Computed values

PBEsol gives a Re-for-Sc substitution (Re_{Sc}) in rock-salt ScN [Fm-3m] (6.25% Re-doped) a density of states within about 0.4 eV of the Fermi energy of 0.165 states/eV per atom, a spin polarization around the Fermi energy of -0.43 %, a cell spin magnetic moment of 1.967 Bohr magnetons and a max. atomic spin moment m_s of 0.740 Bohr magnetons.
HSE06+D3(BJ) predicts that a sheet of ZrTiSe2Te2 [P2/m] (3 layers) has a density of states within about 0.2 eV of the Fermi energy of 0.119 states/eV per atom.
r2SCAN predicts that a neutral Li-site vacancy (V_{Li}) (site 2 of 3) in Li5Tl2 [R-3m] (28-site supercell, μ_Li at the Li-rich limit) has an E_form of 0.98 eV.
r2SCAN predicts that Sc2Hf5ZrN8 [I4/mmm] has a density of states within about 0.4 eV of the Fermi energy of 0.277 states/eV per atom and an alloy formation enthalpy from the Pm-3m parent compounds ScZr3N4 and ScHf3N4 of -2.598 meV per atom.
r2SCAN predicts that a Cd-for-Pd substitution (Cd_{Pd}) (12-fold site) in SrPd3P [C2/m] (on 1 of 18 sublattice sites) has a density of states within about 0.4 eV of the Fermi energy of 0.371 states/eV per atom.
optB86b-vdW predicts that a neutral Sn vacancy (site 2 of 3) in Ni2InSn [Pmm2] (24-atom cell) has a density of states within about 0.4 eV of the Fermi energy of 0.555 states/eV per atom.
r2SCAN predicts that Ga4BAs4Sb [R3m] has a mean atomic volume of 22.1 A^3/atom.
r2SCAN gives a (110) slab of Mg5Pd4In4 [I4/m] (8.6 Å slab) (remark: doubtful) a density of states within about 0.2 eV of the Fermi energy of 0.335 states/eV per atom.
LDA predicts that a Mo-for-W substitution (Mo_{W}) in ε-W2C (on 1 of 18 sublattice sites) has a density of states within about 0.4 eV of the Fermi energy of 0.561 states/eV per atom.
r2SCAN+rVV10 predicts that a (010) slab of LiFeAl2O6 [C2/m] (4.2 Å slab) (remark: not the ground state) has an IP of 6.35 eV.
optB88-vdW gives In5NP3Sb [Cm] a density of states within about 0.4 eV of the Fermi energy of 0.089 states/eV per atom.
HSE06 predicts that Hg2Al5In3Sb8Te2 [Pm] (remark: doubtful: it includes the strain energy of another functional's geometry) has an alloy formation enthalpy from the R3m parent compounds HgIn4Sb4Te and HgAl4Sb4Te of 4.831 meV per atom.
r2SCAN predicts that a substitutional Rb impurity at the K site (3-fold site) in K7NbAs4 [Pmn21] (1 in 14) has a substitutional energy of 0.05 eV.
r2SCAN+SOC gives an Al-for-Zn substitution (Al_{Zn}) in NbPd5Zn [P4/mmm] (on 1 of 4 sublattice sites) a density of states within about 0.4 eV of the Fermi energy of 0.201 states/eV per atom.
r2SCAN+D3(BJ) predicts that a (100) slab of Sr2CuGe2O7 [P-42_1m] (8.3 Å slab) has a max. atomic spin moment m_s of 0.575 Bohr magnetons.
HSE06 predicts that a neutral Na interstitial (Na_{i}) in NaAlP2S6 [Fdd2] (40-atom simulation cell, with respect to the elemental phases) (remark: doubtful: it includes the strain energy of another functional's geometry) has an E_form of 0.12 eV.
HSE06 predicts that Cu2CdSiSe3Te [Cm] has a calculated E_gap of 1.41 eV.
BEEF-vdW gives an As-for-S substitution (As_{S}) (4-fold site) in YCuS2 [Pnma] (on 1 of 16 sublattice sites) (remark: doubtful: the moment doesn't fit the electron count, so bands are partly filled on this k-mesh) a cell spin magnetic moment of 0.780 Bohr magnetons and a max. atomic spin moment m_s of 0.179 Bohr magnetons.
r2SCAN gives a Mg-for-Ir substitution (Mg_{Ir}) in Mo3Ir [Pm-3n] (on 1 of 8 sublattice sites) a density of states within about 0.4 eV of the Fermi energy of 0.975 states/eV per atom.
HSE06 predicts that a (110) slab of FeCo4 [I4/m] (13.2 Å slab) has a magnetic moment of 2.24 μB per atom.
WC gives a (100) slab of KAuCl2 [C2/m] (16.3 Å slab) a calculated E_gap of 3.63 eV.
HSE06 predicts that a neutral Hf interstitial in Hf2Mo2C3 [P-1] (35-atom cell) has a density of states within about 0.4 eV of the Fermi energy of 0.305 states/eV per atom.
OFR2 predicts that a (10-10) slab of LaPd2Ga [P6_3/mmc] (11.4 Å slab) has an E_vac − E_F of 3.34 eV.
WC gives ZrRh2Cu [Fm-3m] a density of states within about 0.4 eV of the Fermi energy of 0.734 states/eV per atom.